Calculated properties

Within B3LYP-D4/C-PCM, the fourth transition state in the aqueous cleavage of the Si-N bond of Si(OH)2F-NHSiH3 (a cluster model of silicon nitride) by HF with H3PO4 (3 further explicit waters, etchant at 1 mol/L, its parts already together, associative path; at this point: Si-N breaks) is found to have a Si–N(leaving group) distance of 2.771 Å and an imaginary-mode frequency ν$_{i}$ (magnitude) of 40 1/cm.
Within G0W0@ωB97X-D3(BJ)//ωB97X-D3(BJ), gaseous Ti(OiPr)2 (name: diisopropoxotitanium) (remark: not checked against measurements) is found to have a BE of occupied level 7 (levels counted from the highest, degeneracies grouped) of 13.1 eV, a BE of occupied level 8 (levels counted from the highest, degeneracies grouped) of 13.6 eV, a BE of occupied level 9 (levels counted from the highest, degeneracies grouped) of 13.7 eV, a BE of occupied level 10 (levels counted from the highest, degeneracies grouped) of 14.6 eV, a BE of occupied level 11 (levels counted from the highest, degeneracies grouped) of 15.2 eV and a BE of occupied level 12 (levels counted from the highest, degeneracies grouped) of 15.4 eV.
The ligand transfer F* + TiCl4 → Cl* + TiFCl3, which hands Cl to a top Zr atom (originally bonded to 6 F; already with 2 Cl in place of as many F) on beta-ZrF$_{4}$ (100) (1.54 nm² cell) was studied in RPBE//r²SCAN+rVV10 (remark: not checked against measurements; other bonds change too), where its overall reaction energy, separated reactants to separated products equals 0.23 eV, its reaction energy from the separated reactants to the adsorbed products, before desorption equals 0.53 eV and its desorption energy (E$_{des}$) of the gas-phase product equals -0.31 eV.
Within r2SCAN, an O atom (bonded to 3 In and 1 Zn; to 2 In and 1 Zn without the defect; 3.60 Å from the defect) at an O vacancy holding two H (charge +2; as one H on metal and a hydroxyl; the missing O was bonded to 4 In; nearest metals In at 2.1 Å, In at 2.3 Å, In at 2.5 Å, In at 2.6 Å and Ga at 3.3 Å) in amorphous oxide with a metal composition of In:Ga:Zn = 4:1:1 (remark: such values missed their lab check; a learned potential made the glass) is found to have a nuclear quadrupole coupling constant C_Q of ¹⁷O of 3.60 MHz and an electric field gradient asymmetry parameter of 0.89.
An O atom (of a hydroxyl; neighbours In at 2.23 Å (which has 6 O), In at 2.38 Å (5 O), In at 2.59 Å (5 O); H at 0.986 Å; 0.99 Å from the defect) at interstitial H (charge -1; as a hydroxyl; nearest metals In at 2.5 Å, In at 2.6 Å, In at 2.8 Å, In at 2.9 Å and In at 3.0 Å) in amorphous In2O3 was studied in LAK ΔSCF on r²SCAN geometries (remark: a learned potential made the glass; it may ionize in a larger cell; metals trap two of the electrons, and in HSE06 such forms are almost never as stable as charge +1; includes a lasting rearrangement of the glass; without the cell's charged background, about 0.2 eV higher per unit of positive charge), where its oxygen 1s core-level binding energy minus its mean value in the film without defects equals 0.88 eV.
Within HSE06-D3(BJ)//r²SCAN+rVV10, the etch step (*Ge)(*Si)GeF2 + F2(g) → (*Ge)GeF3 + *SiF (F2 breaking the Ge-Si back bond; once the site has reacted with 1 F2) on Si0.5Ge0.5(100)-(2×1), with one F on each dimer atom (at the Ge that starts bonded to F at 1.72, F at 1.78, Si at 2.40 and Ge at 2.43 Å, whose 2.40 Å bond breaks, 1.22 nm² cell) (remark: its k-points omit Γ, so the gap may be too wide; one random arrangement of the alloy) is found to have a calculated band gap of the thin slab before the reaction step, including surface states of 1.91 eV, a vacuum-aligned HOMO level of the starting slab of -7.36 eV and a slab LUMO energy vs. vacuum before the reaction step of -5.45 eV.
The band of the Hf-N stretch of N bonded to two C and Hf (mixed with the rock of CH3 bonded to C; 3 modes per cell) at the reacting site after the step Si-H* + Hf(NEtMe)4 → Si-Hf(NEtMe)3* + HNEtMe on Si(100)-(2×1), with one H on each dimer atom (1.2 nm² cell) was studied in r²SCAN+rVV10 (remark: the product may have lower forms), where its d$_{avg}$ of the bonds involved in the stretching mode equals 2.007 Å, its Cartesian interatomic force constant along the bond equals 20.0 eV/Å² and its relative weight of the specified vibration in the band equals 32 %.
Sb replacing Si at the Ti-terminated TiN(111)/C54 TiSi$_{2}$(001) coincidence interface (one solute atom per 1.38 nm², matched at 7:19 surface cells, rotated by 4.2°, TiN strained by -3.1% and -3.6%, with a the shortest axis and c the longest) was studied in PBEsol (remark: the same calculation in r2SCAN missed its lab check; an idealized interface, with no sites tried inside the TiN; the host has moments that may be an artifact; the interface was relaxed in a higher electronic state; the conductor would break within itself first), where its Rice-Wang change in work of separation per solute atom, solute on the TiN fracture surface (negative if embrittling) equals -1.56 eV.
the fourth intermediate in the aqueous oxidation of the Ge-Si bond of Ge(OH)3-SiH3 (a cluster model of SiGe) by H2O2 with F⁻ (3 further explicit waters, etchant at 1 mol/L, its parts already together, multistep oxidation; at this point: with the bond broken and nothing in its place) was studied in ωB97M-V/SMD//B3LYP-D4, where its IAO partial charge of the central Ge equals 0.83 e and its net atomic charge of the leaving Si from IAO population analysis equals 1.02 e.
A Ga atom (neighbours O at 1.83, 1.85, 1.86 and 1.89 Å; nearest metal Zn at 3.12 Å; 2.65 Å from the defect) at interstitial H (charge 0; as unbonded H; nearest metals Zn at 2.4 Å, Ga at 2.6 Å, Ga at 2.7 Å, Ga at 2.7 Å and Ga at 2.8 Å) in non-crystalline Ga-Zn oxide of metal composition Ga:Zn = 5:1 was studied in r2SCAN (remark: a learned potential made the glass; this form is never the stable one in HSE06), where its s-channel spin population in the atom's projector augmented-wave sphere equals -0.002 electrons, its p contribution to the atom's net spin in its projector augmented-wave (PAW) sphere equals -0.003 electrons and its net spin of d character in the atom's projector augmented-wave sphere equals -0.001 electrons.
Within r2SCAN, BAs (space group F-43m) doped with 5.7×10²⁰ cm⁻³ S occupying 1.56% of the As sublattice (periodic array of neutral dopants, at the undoped r2SCAN lattice, no spin-orbit coupling) (remark: not checked against measurements) is found to have a ratio of doped to pristine band group velocity at the Fermi level, with supercell folding corrected for of 0.95, a band-unfolding weight on the Fermi surface of 84 %, a projection of the band onto S atoms at the Fermi surface of 5.7 % and a host band weight on the substitution site before doping (at the Fermi surface) of 0.9 %.
Within PBEsol + non-self-consistent spin-orbit coupling on rescaled r²SCAN geometries, a free-standing (110) nanofilm (thickness 1.16 nm) of Ta$_{2}$Si in No. 140 (11 atomic layers, both faces Ta-terminated and cut 0.75 Å above the next Si layer) is found to have a Fermi-level DOS per atom of 0.851 states/(eV atom).
A nickel interstitial defect in alpha-Al$_{2}$O$_{3}$ (net spin 2 μB at charge +2 and 1 μB at charge +1) was studied in HISS + one-dimensional multiphonon theory with HSE06 coupling (remark: from an extrapolated curve; other routes probably dominate; depends on where the coupling is taken; such values missed their lab check badly, and real capture can be far faster), where its direct non-radiative multiphonon capture cross-section for electrons at 300 K, defect initially in charge state +2 equals 1.5e-21 cm².
Within one-shot HSE06 on r²SCAN+rVV10 orbitals and geometries, a free-standing (211) film of 5 cation layers cut from antipolar orthorhombic (Pbca) Hf0.5Zr0.5O2 (indexed on a 10.0 × 5.2 × 5.1 Å cell, Hf and Zr in alternate planes, at +1.5% biaxial strain, bare) (remark: not checked against measurements) is found to have a relative energy of the identically strained bulk counterpart (unstrained monoclinic P21/c bulk taken as zero) of 73.7 meV per cation.
Within rev-vdW-DF2, the bond-breaking step that turns adsorbed HfI$_{2}$ into adsorbed HfI plus iodine adatom on Hf/N-terminated HfN(100) (remark: this method puts whole depositions too far uphill) is found to have a Δ$_{r}$E for separately adsorbed species of 0.73 eV.
An O atom (bonded to 3 In and 1 Zn; 3.50 Å from the defect) at interstitial H (charge -1; as H on metal; nearest metals In at 1.8 Å, In at 2.8 Å, Zn at 2.9 Å, Ga at 3.2 Å and In at 3.2 Å) in amorphous oxide with a metal composition of In:Ga:Zn = 10:1:1 was studied in HSE06 on r²SCAN geometries (remark: such values missed their lab check; a learned potential made the glass; usually not the lowest form at this charge; includes a lasting rearrangement of the glass), where its nuclear quadrupole coupling constant C_Q of ¹⁷O equals 2.63 MHz.
diffusion of the interstitial H along the coincidence interface of Al3Sc(111) with Si-terminated 3C-SiC(111) (matched at 4:13 surface cells, rotated by 13.9°, SiC strained by 4.1% and 4.1%) was studied in r2SCAN (remark: this method missed its lab check; an idealized interface), where its segregation energy referenced to the identical defect in bulk Al$_{3}$Sc (negative values favor segregation) equals -0.96 eV.
N on O's site in cubic Y2O3 in Ia-3 (net spin 2 μB at charge +3 and 1 μB at charge +2) was studied in HSE06 (remark: it has rearranged away from the named sites; one charge is never the lowest (negative U); the host also self-traps holes; such energies were too low in their lab check), where its vertical photoionization energy for hole emission from charge state +3 equals 2.52 eV.
The reaction CH3* + H* → CH4(g) (recombinative desorption) at a threefold atom at the trench's edge and the dimer atom that it bears (In-CH3 and As-H) on otherwise clean InAs(001)-β2(2×4) surface (2.96 nm² cell) was studied in transition-state theory on r²SCAN+rVV10 (remark: this method missed its lab check on barriers; a higher saddle may lie on the way), where its log10[k(400 °C)/s⁻¹] equals 1.4, its log10[k(550 °C)/s⁻¹] equals 3.6 and its log10[k(700 °C)/s⁻¹] equals 5.0.
a regular O atom near the interface of SiO2 on 4H-SiC(1-100) (1.2 Å into the amorphous SiO2 from interface 2, total charge +1, reaction: H in a bond of the channel → H on the interface's O) was studied in HISS + transition-state theory with a kT/h prefactor (remark: one path at one site in one model; the bonds that change differ from those named; not checked against measurements), where its log10(k$_{forward}$ [s⁻¹]), ZPE included, at 125 °C equals 2.3, its log10(k$_{forward}$ [s⁻¹]), ZPE included, at 400 °C equals 6.9, its log10(k$_{reverse}$ [s⁻¹]) at 125 °C, incl. ZPE equals -12.7 and its log10(k$_{reverse}$ [s⁻¹]) at 400 °C, incl. ZPE equals -2.0.
co-substituted antipolar Pbca-HfO$_{2}$ with Gd at a cation fraction of 12.5% and F at an anion fraction of 6.25% (stress-free, one quasi-random Hf28Gd4O60F4 cell) was studied in r²SCAN+rVV10 (remark: not checked against measurements), where its energy relative to the polar orthorhombic Pca2_1 phase equals -14.3 meV per formula unit.
Within r²SCAN ΔSCF on r²SCAN+rVV10 geometries, a surface Hf atom (bonded to 6 O, and to F of the adsorbate; 1.9 Å below the adsorbate-free surface's top heavy atom) beside intact adsorbed CH2F2 on hydroxylated m-HfO$_{2}$($\bar{1}$11) with terminal and bridging OH coverages of 2.3 and 2.3 nm⁻² (coverage 0.76 per nm²) (remark: its lab check passed, but had no case like this; less sure for a transition metal in a compound) is found to have a Hf 4f7/2 binding energy shift relative to the substrate peak of 0.23 eV, an initial-state Hf 4f7/2 chemical shift referenced to the substrate signal of 0.14 eV and a Hf 4f7/2 core-level shift from the substrate line (final-state part only) of 0.09 eV.
Ir substituting for one Ru atom at a depth of 3.0 Å in Ru(10$\bar{1}$0) was studied in RPBE on rescaled rev-vdW-DF2 geometries (remark: the same calculation in rev-vdW-DF2 missed its lab check on pure metals), where its reaction energy ΔE for host + Ir(s) → Ir-substituted host + Ru(s) equals -0.13 eV and its segregation energy ΔE$_{seg}$ referenced to a like site 4.6 Å beneath the surface (negative values favour this site) equals 0.11 eV.
The etch step SOCl2(g) → Cl (on 2 La) + SOCl (on 1 La and 1 O), with the surface's La-O formed (SOCl2 breaking its S-Cl bond) on bare hexagonal La$_{2}$O$_{3}$(0001) (1.20 nm² cell) was studied in rev-vdW-DF2//r²SCAN+rVV10 (remark: not checked against measurements; a barrierless path may exist; the path starts from an adduct; the saddle covers only a later part of the step; the saddle covers only part of the step), where its reverse activation energy equals 1.27 eV.
Within rev-vdW-DF2, an ordered monolayer of the carboxylic acid C7HF5O2 (R-COOH → RCOO* + ½ H2, R = pentafluorophenyl) on pristine (100) facet of Cu (2.63 molecules per nm², 1 per cell) (remark: this kind of calculation missed its lab check; such tilts were far too large) is found to have an off-normal tilt of the molecular chains of 56 degrees.
Al(N(CH3)2)2Cl adsorbed on Al/Cu-terminated η2-CuAl(001) (axes b < c < a) was studied in rev-vdW-DF2, where its ΔE$_{ZPE}$ upon adsorption equals 0.06 eV, its ΔΦ upon adsorption (1 adsorbate per 1.23 nm²) equals 0.07 eV and its top harmonic vibrational frequency of the adsorbed species equals 3013 1/cm.
the bond-breaking step that turns adsorbed RuH$_{2}$(PF$_{3}$)$_{2}$ into adsorbed RuH(PF$_{3}$)$_{2}$ plus hydrogen adatom on Al/Ru-terminated RuAl(110) was studied in harmonic transition-state theory on r²SCAN+rVV10//rev-vdW-DF2 (remark: the same calculation in rev-vdW-DF2 missed its lab check on barriers; a bond is so stretched that an adsorbate may be little more than its pieces; a ligand is bound by another atom than usual; the slab's lower magnetic state isn't used), where its log10 of the forward rate constant in s⁻¹ at 200 °C equals 10.8, its log10 of the forward rate constant in s⁻¹ at 300 °C equals 11.2 and its log10 of the forward rate constant in s⁻¹ at 400 °C equals 11.4.
the reaction NHNH* → 2 NH* on Pt(111) was studied in harmonic transition-state theory on RPBE//rev-vdW-DF2, where its log10 of the forward rate constant in s⁻¹ at 200 °C equals -2.6, its log10 of the forward rate constant in s⁻¹ at 300 °C equals 0.1, its log10 of the forward rate constant in s⁻¹ at 400 °C equals 2.1, its log10 k$_{b}$ (s⁻¹ per site, unit coverages) at 300 °C equals -9.2 and its log10 of the reactive sticking coefficient at 300 °C equals -12.4.
Hf$_{0.5}$Zr$_{0.5}$O$_{2}$ in the tetragonal P42/nmc structure with Al replacing 6.25% of the cations and F replacing 3.12% of the anions (stress-free, one quasi-random Hf15Zr15Al2O62F2 cell) was studied in HSE06 on r²SCAN+rVV10 geometries (remark: not checked against measurements), where its calculated electronic band gap (counting any defect levels) equals 5.84 eV.
the reaction Al(MeCp)I* → Al(MeCp)* + I* on Al-terminated D023-ZrAl3(110) was studied in RPBE//rev-vdW-DF2 (remark: this method puts whole depositions too far uphill), where its Δ$_{r}$E for separately adsorbed species equals -0.40 eV.
Within ωB97X-D3(BJ), the gas-phase protolysis Rh(NH2)F5 + NH3 → Rh(NH2)2F4 + HF (remark: spin-contaminated) is found to have a d(Rh-F) for the reacting bond of reactant 1 of 1.83 Å, a first-reactant Mayer bond order for the Rh–F bond that undergoes reaction of 0.88 and a Hirshfeld atomic charge on rhodium in reactant 1 of 0.88 e.
AlAs (F-43m) with Si on 6.25% of the Al sites (1.4×10²¹ cm⁻³) (periodic array of neutral dopants, at the undoped r2SCAN lattice, no spin-orbit coupling) was studied in LAK on r²SCAN geometries (remark: not checked against measurements), where its VBM shift upon doping, with host-core alignment equals -0.059 eV, its unfolded spectral weight of the valence band maximum equals 98 %, its Si character of the VBM equals 0.8 %, its shift of the conduction band minimum on doping, referenced to the host atomic cores equals -0.095 eV, its CBM spectral weight equals 98 % and its Si character of the CBM equals 7.9 %.